First-principles data

## monoclinic Cl2PtS2 (C2/m), two-dimensional structure, thickness of 4 layers
r2SCAN+rVV10 results
electron affinity: 6.18 eV

## Nb4AuSiC2 (P-6m2), neutral Si vacancy, 32-atom cell
DFT-r2SCAN results
average nearest-neighbor outward relaxation at the defect site: 0.024 angstrom
maximum displacement of a host atom from its unrelaxed position: 0.100 angstrom

## B2 iron monosilicide, Sb_{Si}, 1-in-16 replacement
DFT-HSE06 results
substitutional energy: 4.54 eV

## Rh3S8 (R-3), P substituting for S (4-fold site), 1 in 24
DFT-PBEsol results
density of electronic states g(E) within roughly 0.4 eV on either side of the Fermi level: 0.315 states/eV per atom